| Formula | Symmetry | System | Method | E_strain [meV atom⁻¹] | Mean in-plane stress σ∥ (positive = tensile) [GPa] |
|---|---|---|---|---|---|
| trigonal SnGe3 | P-3m1 | +3% equibiaxial strain in (0001) | GFN1-xTB (tight binding) | 14.92 | 2.972 |
| Ni3AgIn6 | P3m1 | -1.2% biaxial strain in the (11-20) plane | PET-MAD-S 1.6 (machine-learned potential) | 2.686 | -2.014 |
| monoclinic TaInCl8 | P2 | biaxially strained by +1.5% in the (010) plane, cell otherwise fixed | PBE+D3(BJ) | 0.417 | 0.331 |
| orthorhombic SnSiO4 | Cmmm | -2% equibiaxial strain in (001) | SCAN | 12.48 | -10.06 |